Computed values

compound, symmetry, system, functional, remark, result
HfO2/SiO2 on Si0.75Ge0.25(001) strained to Si, -, "Si atom (bonded to 1 O at 1.69 Å, 1 S at 2.04 Å, 1 Si at 2.31 Å and 1 Ge at 2.32 Å; bonded to the added S; 0.7 Å into the Si0.75Ge0.25 from the Si0.75Ge0.25/SiO2 interface at the channel's upper face) at a Si dangling bond (backed by one Ge, one O and one Si) with added S (charge -1; 0.2 Å into the Si0.75Ge0.25 from the Si0.75Ge0.25/SiO2 interface at the channel's upper face) in a stack", r²SCAN ΔSCF on HSE06 geometries, atoms' shifts narrowly missed their lab check; one small model of the interface; the alloy is an ordered stand-in; the frozen core made Si's shifts 12% too large in test molecules, Si 2p chemical shift relative to the same atom in the absence of the defect -0.65 eV
SiO2 on Si3N4, -, Si atom (bonded to 1 O at 1.62 Å and 3 N at 1.68 to 1.77 Å; bonded to the added O; 2.2 Å into the amorphous Si3N4 from the interface) at interstitial O (charge 0; 2.4 Å into the amorphous Si3N4 from the interface) in a stack, HSE06 ΔSCF, atoms' shifts narrowly missed their lab check; one small model of the interface; atoms move off their sites; the frozen core made Si's shifts 12% too large in test molecules, silicon 2p binding energy minus its average over the interior of the amorphous Si3N4 lacking the defect 0.52 eV
Al2SiO5 film on the GaN(0001) substrate, -, added Si atom (bonded to 3 N at 1.89 to 1.91 Å; 0.7 Å into the GaN from the interface at the Ga face (0001) of GaN) at a Ga dangling bond (backed by three N) with Si in place of the Ga (charge 0; 0.7 Å into the GaN from the interface at the Ga face (0001) of GaN) in a stack, HSE06 ΔSCF, atoms' shifts narrowly missed their lab check; one small model of the interface; the frozen core made Si's shifts 12% too large in test molecules; includes this model's interface dipole, silicon 2p binding energy minus its average over the interior of the amorphous Al2SiO5 lacking the defect -2.16 eV
HfO2/Si(001), -, Si atom (bonded to 1 O at 1.72 Å and 2 Si at 2.40 to 2.42 Å; 2.1 Å from the defect's centre; 0.3 Å into the Si from the interface) at an O vacancy with added 2 H (charge +2; 1.4 Å into the amorphous HfO2 from the interface) in a stack, HSE06 ΔSCF, atoms' shifts narrowly missed their lab check; one small model of the interface; the passivant doesn't stay bonded at the defect; the frozen core made Si's shifts 12% too large in test molecules, BE(Si 2p) − mean BE(Si 2p inside defect-free Si) 1.35 eV
rhombohedral LaAlO3, R-3c, "Si on Al's site next to a vacancy of Al, charge -2, atom: Si with 6 O at 1.71 to 1.84 Å, part of the defect", r²SCAN ΔSCF, such values missed their lab check; the frozen core may make Si's shifts 10 to 20% too large, Si 2p BE shift referenced to the silicon-on-aluminum defect with charge +1 -0.54 eV; initial-state Si 2p binding-energy shift with respect to the Si_Al defect with charge +1 -0.55 eV; final-state contribution to the Si 2p core-level shift relative to Si on the Al site in charge state +1 0.01 eV
Si4O5N2 on Si(001), -, "Si atom (bonded to 1 H at 1.51 Å, 1 O at 1.66 Å and 2 Si at 2.32 to 2.35 Å; bonded to the added H; 1.1 Å into the Si from the interface) at a regular Si-Si bond with added 2 H (charge +2; 0.6 Å into the Si from the interface) in a stack", PBEsol ΔSCF on HSE06 geometries, atoms' shifts narrowly missed their lab check; one small model of the interface; the frozen core made Si's shifts 12% too large in test molecules, Si 2p chemical shift relative to the same atom in the absence of the defect 0.77 eV; initial-state contribution to the Si 2p core-level shift relative to the same atom without the defect 0.69 eV; final-state (screening) contribution to the Si 2p binding energy shift relative to the same atom in the defect-free structure 0.08 eV
hexagonal La2O3, P-3m1, "Si on La's site next to a vacancy of O, charge +1, on the O site with 4 La at 2.37 to 2.45 Å, atom: Si with 3 O at 1.71 to 1.74 Å, part of the defect", PBEsol ΔSCF on r²SCAN geometries, such values missed their lab check; the frozen core may make Si's shifts 10 to 20% too large, Si 2p BE shift referenced to the silicon-on-lanthanum defect with charge +1 -1.05 eV
SiO2 on a 4H-SiC(1-100) substrate, -, Si atom (bonded to 4 O at 1.59 to 1.77 Å; 3.9 Å from the defect's centre; 3.0 Å into the amorphous SiO2 from the interface) at an O vacancy (charge +2; 4.6 Å into the amorphous SiO2 from the interface) in a stack, r²SCAN ΔSCF on HSE06 geometries, atoms' shifts narrowly missed their lab check; one small model of the interface; atoms move off their sites; the frozen core made Si's shifts 12% too large in test molecules; not converged with the cell's size, Si 2p chemical shift relative to the same atom in the absence of the defect 1.06 eV
a-SiO2/a-InGaZnO4 stack, -, Si atom (bonded to 3 O at 1.58 to 1.69 Å and 1 Si at 2.39 Å; 1.4 Å from the defect's centre; 2.0 Å into the amorphous SiO2 from the interface) at an O vacancy (charge 0; 3.2 Å into the amorphous SiO2 from the interface) in a stack, HSE06 ΔSCF, atoms' shifts narrowly missed their lab check; one small model of the interface; the frozen core made Si's shifts 12% too large in test molecules, silicon 2p binding energy minus its average over the interior of the amorphous SiO2 lacking the defect -1.44 eV
o-Hf0.5Zr0.5O2(100) on a-SiO2, -, Si atom (bonded to 4 O at 1.59 to 1.80 Å; 2.7 Å from the defect's centre; 4.5 Å into the amorphous SiO2 from the interface) at an O vacancy (charge +2; 5.7 Å into the amorphous SiO2 from the interface) in a stack, PBEsol ΔSCF on HSE06 geometries, atoms' shifts narrowly missed their lab check; one small model of the interface; the alloy is an ordered stand-in; includes a wider rearrangement of the stack; the frozen core made Si's shifts 12% too large in test molecules, "silicon 2p binding energy minus its average over the interior of the amorphous SiO2 lacking the defect 1.08 eV; Si 2p core-level shift in the initial-state approximation, relative to the average for atoms inside the amorphous SiO2 in the absence of the defect 1.33 eV; Si 2p CLS, screening part (ref. mean line inside defect-free a-SiO2) -0.25 eV"
SiO2 on Si(111), -, "Si atom (bonded to 1 F at 1.61 Å, 2 O at 1.63 Å and 1 Si at 2.32 Å; bonded to the added F; 1.3 Å into the amorphous SiO2 from the interface) at a Si dangling bond (backed by two O and one Si) with added F (charge 0; 1.6 Å into the amorphous SiO2 from the interface) in a stack", r²SCAN ΔSCF on HSE06 geometries, atoms' shifts narrowly missed their lab check; one small model of the interface; the frozen core made Si's shifts 12% too large in test molecules; includes this model's interface dipole, BE(Si 2p) − mean BE(Si 2p inside defect-free Si) 3.15 eV
epi-Si0.5Ge0.5 on (001) Si with no strain relaxation, -, Si atom (bonded to 3 Si at 2.35 to 2.63 Å and 1 Ge at 2.40 Å; 2.1 Å from the defect's centre; 2.1 Å into the Si0.5Ge0.5 from the interface) at a Ge vacancy (charge -2; 3.5 Å into the Si0.5Ge0.5 from the interface) in a stack, HSE06 ΔSCF, atoms' shifts narrowly missed their lab check; one small model of the interface; the frozen core made Si's shifts 12% too large in test molecules, Si 2p XPS chemical shift relative to the average binding energy inside defect-free Si0.5Ge0.5 -0.72 eV
SiO2 on the (110) surface of Si0.75Ge0.25 constrained in plane to the silicon lattice, -, "Si atom (bonded to 3 Si at 2.33 to 2.35 Å; 0.0 Å from the defect's centre; 0.5 Å into the Si0.75Ge0.25 from the interface) at a Si dangling bond (backed by three Si, a centre of the Pb family) (charge -1; 0.5 Å into the Si0.75Ge0.25 from the interface) in a stack", HSE06 ΔSCF, atoms' shifts narrowly missed their lab check; one small model of the interface; the frozen core made Si's shifts 12% too large in test molecules, Si 2p XPS chemical shift relative to the average binding energy inside defect-free Si0.75Ge0.25 -1.72 eV
SiO2 on the polar faces of GaN, -, Si atom (bonded to 3 O at 1.57 to 1.67 Å and 1 N at 1.80 Å; 2.1 Å from the defect's centre; 1.1 Å into the amorphous SiO2 from the interface at the N face (000-1) of GaN) at an O vacancy (charge +2; 1.3 Å into the amorphous SiO2 from the interface at the N face (000-1) of GaN) in a stack, HSE06 ΔSCF, atoms' shifts narrowly missed their lab check; one small model of the interface; includes a wider rearrangement of the stack; the frozen core made Si's shifts 12% too large in test molecules, Si 2p chemical shift relative to the same atom in the absence of the defect 1.37 eV
metal-insulator-metal structure with Pt(111) electrodes and an amorphous SiO2 dielectric, -, Si atom (bonded to 4 O at 1.59 to 1.66 Å; 5.0 Å into the amorphous SiO2 from the electrode's outer plane) in a stack, PBEsol ΔSCF on r²SCAN geometries, "atoms' shifts narrowly missed their lab check; one small model of the interface; the stack has a lower, rebuilt form; the shift's zero is unsure by a few tenths of an eV; the frozen core made Si's shifts 12% too large in test molecules", Si 2p XPS chemical shift referenced to the average binding energy of amorphous SiO2 sites 3 to 5.5 Å from the metal 0.17 eV; initial-state contribution to the Si 2p core-level shift relative to the mean line in the amorphous SiO2 at 3 to 5.5 Å from the metal -0.18 eV; final-state (relaxation) component of the Si 2p chemical shift referenced to the mean peak position in amorphous SiO2 at 3 to 5.5 Å from the metal 0.35 eV
a-HfO2/a-SiO2 stack, -, Si atom (bonded to 1 H at 1.45 Å and 3 O at 1.63 to 1.64 Å; bonded to the added H; 0.2 Å into the amorphous SiO2 from the interface) at interstitial H (charge -1; 0.4 Å into the amorphous SiO2 from the interface) in a stack, HSE06 ΔSCF, atoms' shifts narrowly missed their lab check; one small model of the interface; includes a wider rearrangement of the stack; the frozen core made Si's shifts 12% too large in test molecules, silicon 2p binding energy minus its average over the interior of the amorphous SiO2 lacking the defect -1.18 eV